Simulation summary

Crystal & System & Theory & Remark & Result \\
\hline
amorphous SiO$_2$ with 4.1 OH/nm² & reaction O-H* + MoF6 → O-MoF5* + HF at a full inhibitor layer of acetylacetone (enol) (bound by Hacac → C5H7O2* + H*; 0.7 per nm²), in-plane cell area 1.45 nm², pressure of the gas 10 Pa & transition-state theory on r2SCAN+rVV10 & not checked against measurements; one patch of a glass that a learned potential made; the slab has a lower form; with estimated vibrations & base-10 logarithm of the product desorption rate constant in s⁻¹ at 400 °C 12.6; log10 of the reaction probability per surface collision at 400 °C -3.4 \\
Mo/W(110), single adatom at a close-packed step & - & r2SCAN+rVV10 & this method missed its lab check on barriers; the slab's magnetism may be an artefact & diffusion barrier for hops on the terrace above the step 0.847 eV; hopping activation energy along the base of the step 0.800 eV; interlayer hopping barrier E$_a$, upper step edge → lower terrace 2.011 eV; Schwoebel barrier for hopping over the step edge (descent saddle less terrace saddle) 1.646 eV; E$_a$ for step descent by exchange (initial state at the upper step edge) 1.398 eV; Ehrlich–Schwöbel barrier via atomic exchange (saddle-point energy at the step minus that on the terrace) 1.033 eV \\
Si dangling bond (backed by two Ge and one O) with added H near the interface of HfO2/SiO2 on Si0.75Ge0.25(001) strained to Si & 0.4 Å inside Si$_{0.75}$Ge$_{0.25}$ from its lower (001) interface with SiO$_2$ (interface 4) & HISS & one site in one model; a lower structure may be missing; the same calculation in HSE06 missed its lab check & passivation reaction energy E$_r$ (products minus reactants) using H$_2$ molecules as the reference, with the Fermi level halfway between the Si$_{0.75}$Ge$_{0.25}$ band edges -1.45 eV \\
clean Si-Co-Si trilayer-terminated CoSi$_2$(111) with adsorbed XeF$_2$ & coverage 0.91 per nm², reacted: split into Xe (unbound) and 2 × F (on Si), 2 Xe-F bonds opened & r2SCAN+rVV10 & - & change in nonlocal dispersion energy on adsorption -0.20 eV \\